- orthorhombic Li<sub>5</sub>BO<sub>4</sub> (space group Pmmn, orthorhombic): DFT (r2SCAN) bulk modulus 102 GPa